reaction Ru(EtCp)(dmpd)* → Ru(cyclo[C(CHCH3)CHCHCHCH])(dmpd)* + H* on Ru(0001) precovered with 5.0 H per nm², 1.59 nm² cell, dmpd: 2,4-dimethylpentadienyl by r²SCAN+rVV10//rev-vdW-DF2 (remark: the same calculation in rev-vdW-DF2 missed its lab check on clean surfaces' barriers; the search may have missed a lower arrangement of the layer) → activation energy from the adsorbed reactant 0.26 eV, change in transition-state energy from the clean surface, with both energies relative to the gas 0.07 eV
decomposition of surface-bound N$_2$ to 2 surface-bound nitrogen atoms on the Rh(211) facet by rev-vdW-DF2 (remark: this method missed its lab check) → activation energy from the adsorbed reactant 1.17 eV, transition-state energy referenced to the vapor-phase reactant 0.34 eV
CCHNHC(ads) → CCHNC(ads) + H(ads) on the Ni(111) surface by r²SCAN+rVV10//rev-vdW-DF2 (remark: the same calculation in rev-vdW-DF2 missed its lab check) → activation energy from the adsorbed reactant 1.39 eV
splitting of cyclo[C(CH$_3$)(SiH$_2$)CHCHCHCH] into cyclo[C(CH$_3$)(SiH)CHCHCHCH] and atomic hydrogen on silicon-terminated PtSi(011) (all species adsorbed, axes b < a < c) by rev-vdW-DF2 (remark: this method missed its lab check; the saddle has no imaginary mode on a rigid slab) → activation energy from the adsorbed reactant 0.71 eV
RuH(PF$_3$)(a) → Ru(PF$_3$)(a) + H(a) on the Al-terminated (100) face of RuAl by rev-vdW-DF2 (remark: this method missed its lab check) → activation energy from the adsorbed reactant 0.75 eV
dissociation of adsorbed Al(N(CH$_3$)$_2$)2 into adsorbed Al(N(CH$_3$)$_2$) and N(CH$_3$)$_2$ on Al/Ir-terminated IrAl(110) by rev-vdW-DF2 (remark: this method missed its lab check) → activation energy from the adsorbed reactant 0.99 eV
dissociation of adsorbed Ta(NH$_3$)Br$_3$ to adsorbed TaBr$_3$ and NH$_3$ on N-terminated ε-TaN(10-11) by r²SCAN+rVV10//rev-vdW-DF2 (remark: the same calculation in rev-vdW-DF2 missed its lab check) → activation energy from the adsorbed reactant 0.97 eV
splitting of chemisorbed SiBr$_2$I$_2$ into adsorbed SiBrI$_2$ and a bromine adatom on Si-terminated WSi$_2$(112) with the tetragonal structure by rev-vdW-DF2 (remark: this method missed its lab check; an adsorbate has partly split; a pose with a barely broken bond is lower) → activation energy from the adsorbed reactant 0.19 eV
CH$_3$C(CH$_2$)OH(ads) → CH$_3$C(CH)OH(ads) + H(ads) on the Ir(211) surface by RPBE//rev-vdW-DF2 → activation energy from the adsorbed reactant 0.19 eV, transition-state energy referenced to the vapor-phase reactant -0.82 eV
MoHO$_2$I(ads) → MoO$_2$I(ads) + H(ads) on the Mo(110) surface by rev-vdW-DF2 (remark: this method missed its lab check) → activation energy from the adsorbed reactant 0.38 eV
the reaction Al(CH3)BrCl* → Al(CH3)Br* + Cl* on Al-terminated γ-TiAl(110) by optB88-vdW//rev-vdW-DF2 (remark: the same calculation in rev-vdW-DF2 missed its lab check) → activation energy from the adsorbed reactant 0.21 eV, transition-state energy referenced to the vapor-phase reactant -1.55 eV
reaction Al(N(CH3)2)2(EtCp)* → Al(N(CH3)2)(EtCp)* + N(CH3)2* on Al/Co-terminated CoAl(110) by rev-vdW-DF2 (remark: this method missed its lab check) → activation energy from the adsorbed reactant 0.94 eV, transition-state energy referenced to the vapor-phase reactant -2.46 eV